DFT results

Crystal & System & Functional & Remark & Threshold defect concentration (10% decrease in lattice thermal conductivity κ_lat, 300 K) [per cm³] & Threshold defect concentration (50% decrease in lattice thermal conductivity κ_lat, 300 K) [per cm³] \\
\hline
4H-SiC & interstitial N atom, 4H polytype, neutral, 1 unpaired electron, averaged over directions & HSE06 (partly with r2SCAN force constants) + T-matrix and Boltzmann transport & the same calculation in r2SCAN missed its lab check; leaves out scattering by the defect's spin or reorientation; from a small supercell, whose images affect the defect strongly & 5.9e+18 & 1.1e+20 \\